crystal	functional	remark	binding energy (positive if they attract) (between neutral defects) [eV]
Sb on B's site beside an adatom of H in free-standing monolayer h-BN	r²SCAN+rVV10	depends on the cell's size; not checked against measurements	1.84